Calculated properties

Within r²SCAN, Pd8LaBaB2 [#191] is found to have an interband ε2 (3 eV) of 13 and an interband ε2 (5 eV) of 6.0.
Ni4Sr3P4 [#71] was studied in r²SCAN, where its reflectance (450 nm) equals 38 %, its reflectance (550 nm) equals 38 %, its reflectance (633 nm) equals 44 % and its reflectance (650 nm) equals 45 %.
Zn11PdLa [#12] was studied in r²SCAN, where its interband ε2 (0.5 eV) equals 114, its interband ε2 (0.75 eV) equals 64, its interband ε2 (1 eV) equals 46, its interband ε2 (1.25 eV) equals 37, its interband ε2 (1.5 eV) equals 29 and its interband ε2 (2 eV) equals 26.
Within r2SCAN+rVV10, Ag2Ba5N2 [#12] is found to have an interband ε2 (0.5 eV) of 21, an interband ε2 (0.75 eV) of 17, an interband ε2 (1 eV) of 9.2, an interband ε2 (1.25 eV) of 8.0, an interband ε2 (1.5 eV) of 11 and an interband ε2 (2 eV) of 9.7.
Ni4Sc3Ge2Si2 [#71] was studied in r²SCAN, where its mean Bader basin volume (Sc) equals 10.6 Å³, its mean Bader basin volume (Ni) equals 14.1 Å³, its mean Bader basin volume (Ge) equals 16.4 Å³ and its mean Bader basin volume (Si) equals 19.9 Å³.
Within r²SCAN, Pd4Mg4La3 [#71] is found to have a field gradient Vzz (Mg) of -0.55 ×10²¹ V/m², a field gradient's asymmetry (Mg) of 0.65, a quadrupole coupling size (Mg) of 2.63 MHz and a highest NQR line (Mg) of 0.736 MHz.
Within r²SCAN, Sn2Ga2S5 [#33] is found to have an energy above hull of 0.0 meV/atom, a cohesive energy of 3.68 eV/atom, a density of 4.09 g/cm³ and a formation energy with spin-orbit coupling of -0.681 eV/atom. In the lab, it shows a density of 4.23 g/cm³ (orthorhombic, from X-ray cell).
Within r²SCAN, Pu6P5Cl [#12] is found to have a nearest neighbours (Pu–P) of 2.80 Å and a nearest neighbours (Pu–Cl) of 2.93 Å.
Within r2SCAN+rVV10, C17H15ClCuN2O2 [#2] is found to have a nearest neighbours (H–C) of 1.08 Å, a nearest neighbours (C–O) of 1.27 Å, a nearest neighbours (N–C) of 1.32 Å, a nearest neighbours (C–C) of 1.36 Å, a nearest neighbours (Cu–O) of 1.92 Å and a nearest neighbours (H–Cl) of 2.47 Å.
Within r2SCAN+U+rVV10, VMgRb2Br6 [#166] is found to have an energy of formation of -1.68 eV/atom.
LaCuSnSe2S [Cmcm] was studied in r²SCAN, where its nearest neighbours (Cu–S) equals 2.41 Å, its nearest neighbours (Cu–Se) equals 2.47 Å, its nearest neighbours (La–S) equals 2.89 Å and its nearest neighbours (Sn–Se) equals 3.03 Å.
Within r²SCAN, V3PtBe8 [P3m1] is found to have an interband ε2 (3 eV) of 20 and an interband ε2 (5 eV) of 7.4.
Sc2Rh2Ga [Immm] was studied in r²SCAN, where its mean Bader basin volume (Sc) equals 11.2 Å³, its mean Bader basin volume (Rh) equals 23.9 Å³ and its mean Bader basin volume (Ga) equals 17.0 Å³.
YScNi2Al [Imm2] was studied in r²SCAN, where its electrons per atom (filled shells, Y 4d) equals 2.3, its band centre from the Fermi level (filled shells, Y 4d) equals -2.36 eV, its electrons per atom (filled shells, Sc 3d) equals 1.7, its band centre from the Fermi level (filled shells, Sc 3d) equals -1.87 eV, its electrons per atom (filled shells, Ni 3d) equals 8.9 and its band centre from the Fermi level (filled shells, Ni 3d) equals -2.10 eV.
Within r²SCAN, IrMgB4 [#55] is found to have a unscreened plasma energy of free electrons of 2.58 eV, a least unscreened plasma energy over polarisations of 2.30 eV, a lowest plasmon of 22.80 eV, a sunlight absorbed by an opaque piece of 62 %, a daylight through a 10 nm film of 34 % and a width of hyperbolic range of 0.00 eV.
AuAg7F12 [#71] was studied in r²SCAN, where its net spin moment (with spin-orbit coupling) equals 0.08 μB per formula unit.
Within r²SCAN, ZnNi10P3 [#164] is found to have an elastic constant (C11) of 307 GPa, an elastic constant (C12) of 158 GPa, an elastic constant (C13) of 171 GPa, an elastic constant (C33) of 282 GPa, an elastic constant (C44) of 62.9 GPa and an elastic constant (C14) of 4.7 GPa.
Within r²SCAN, SrPt2GaSi [P4/nmm] is found to have a reflectance (450 nm) of 58 %, a reflectance (550 nm) of 59 %, a reflectance (633 nm) of 64 % and a reflectance (650 nm) of 65 %.
Within r2SCAN+rVV10, NaTl3Pa2Te6 [C2/m] is found to have a mean Bader charge (Na) of 0.85 e, a mean Bader charge (Tl) of 0.49 e, a mean Bader charge (Pa) of 1.88 e and a mean Bader charge (Te) of -1.01 e.
Within HSE06, V2MgTe2O10 [#2] is found to have a calculated band gap of 3.16 eV.
AlMgSc2 [#123] was studied in r²SCAN, where its states at the Fermi level per eV per atom of its element (Sc 3d) equals 0.86 and its states at the Fermi level per eV per atom of its element (Al 3p) equals 0.18.
Within r²SCAN, CeNaSiS4 [#11] is found to have a nearest neighbours (Si–S) of 2.09 Å, a nearest neighbours (Ce–S) of 2.83 Å and a nearest neighbours (Na–S) of 2.93 Å.
Within r2SCAN+rVV10, TeSe2 [#5] is found to have an energy above hull of 0.0 meV/atom, a cohesive energy of 2.65 eV/atom, a density of 5.49 g/cm³ and a formation energy with spin-orbit coupling of -0.014 eV/atom.
ZrRu2Si [#225] was studied in r²SCAN, where its shear modulus equals 113 GPa, its Young's modulus equals 292 GPa, its Poisson ratio equals 0.29, its density equals 9.06 g/cm³, its hydrostatic bulk modulus equals 236 GPa and its universal anisotropy index equals 0.19.